Simulation summary

formula  space group  functional  directionally averaged hole effective mass (harmonic mean) [m_e]
Cu2CdTiS2Se2  #42  LDA+U  0.767